Calculated properties

## ZrCuIn in F4̄3m, no. 216
GAM results
lowest optical phonon at the zone centre (negative if imaginary): 175.9 cm⁻¹